r2SCAN+U predicts that Mo₂O₂(PO₄)(P₂O₇) [P-1] has a ⟨q_Bader⟩(Mo) of 2.85 e, a ⟨q_Bader⟩(P) of 3.91 e and a ⟨q_Bader⟩(O) of -1.34 e. r2SCAN+U predicts that NaCo(SO₄)F·2H₂O [P2₁/m] has a ⟨q_Bader⟩(Na) of 0.91 e, a ⟨q_Bader⟩(Co) of 1.50 e, a ⟨q_Bader⟩(H) of 0.64 e, a ⟨q_Bader⟩(S) of 4.06 e, a ⟨q_Bader⟩(O) of -1.37 e and a ⟨q_Bader⟩(F) of -0.80 e. r²SCAN predicts that intermetallic Y₁₂Co₆Bi [Im-3] has a ⟨q_Bader⟩(Y) of 1.24 e, a ⟨q_Bader⟩(Co) of -1.90 e and a ⟨q_Bader⟩(Bi) of -2.04 e. r²SCAN predicts that CsLiSO₄ [P2₁/c] has a ⟨q_Bader⟩(Cs) of 0.91 e, a ⟨q_Bader⟩(Li) of 0.91 e, a ⟨q_Bader⟩(S) of 4.09 e and a ⟨q_Bader⟩(O) of -1.48 e. r²SCAN predicts that Ti3Ta2Al3 [Immm] has a ⟨q_Bader⟩(Ti) of 0.84 e, a ⟨q_Bader⟩(Ta) of -0.43 e and a ⟨q_Bader⟩(Al) of -0.55 e. r2SCAN+rVV10 gives SrSb₂Te₄ [Cmcm] a ⟨q_Bader⟩(Sr) of 1.48 e, a ⟨q_Bader⟩(Sb) of 0.70 e and a ⟨q_Bader⟩(Te) of -0.72 e. r²SCAN gives BaAgF₆ (barium silver fluoride) [P-1] a ⟨q_Bader⟩(Ag) of 1.79 e, a ⟨q_Bader⟩(Ba) of 1.78 e and a ⟨q_Bader⟩(F) of -0.59 e. r2SCAN+U gives Na₄GaCr₃O₈ (sodium gallium chromium oxide) [R-3m] a ⟨q_Bader⟩(Na) of 0.86 e, a ⟨q_Bader⟩(Ga) of 1.94 e, a ⟨q_Bader⟩(Cr) of 1.82 e and a ⟨q_Bader⟩(O) of -1.36 e. r²SCAN predicts that Ag2Zr(PO4)2 [P-3] has a ⟨q_Bader⟩(Ag) of 0.76 e, a ⟨q_Bader⟩(Zr) of 2.80 e, a ⟨q_Bader⟩(P) of 3.88 e and a ⟨q_Bader⟩(O) of -1.51 e. r2SCAN+rVV10 predicts that Rb₂RuBr₄F₂ [C2/m] has a ⟨q_Bader⟩(Rb) of 0.86 e, a ⟨q_Bader⟩(Ru) of 1.52 e, a ⟨q_Bader⟩(Br) of -0.49 e and a ⟨q_Bader⟩(F) of -0.64 e. r²SCAN gives Rh2GeSi [Pmn21] a ⟨q_Bader⟩(Rh) of -0.59 e, a ⟨q_Bader⟩(Ge) of 0.39 e and a ⟨q_Bader⟩(Si) of 0.79 e. r²SCAN predicts that Ti₃C₂ MXene [P6₃/mmc] has a ⟨q_Bader⟩(Ti) of 1.34 e and a ⟨q_Bader⟩(C) of -2.01 e. r²SCAN predicts that CdReO4Cl [C2/m] has a ⟨q_Bader⟩(Cd) of 1.39 e, a ⟨q_Bader⟩(Re) of 2.97 e, a ⟨q_Bader⟩(O) of -0.94 e and a ⟨q_Bader⟩(Cl) of -0.61 e. r2SCAN+rVV10 predicts that Rb₂PbInCl₅ (rubidium lead indium chloride) [Cmc2₁] has a ⟨q_Bader⟩(Rb) of 0.87 e, a ⟨q_Bader⟩(Pb) of 1.31 e, a ⟨q_Bader⟩(In) of 0.73 e and a ⟨q_Bader⟩(Cl) of -0.76 e. r²SCAN gives intermetallic Sr₃Rh₂Zn₄ [C2/m] a ⟨q_Bader⟩(Sr) of 1.35 e, a ⟨q_Bader⟩(Rh) of -1.30 e and a ⟨q_Bader⟩(Zn) of -0.36 e. r²SCAN predicts that intermetallic Ti₂Co [Cmcm] has a ⟨q_Bader⟩(Ti) of 0.87 e and a ⟨q_Bader⟩(Co) of -1.73 e.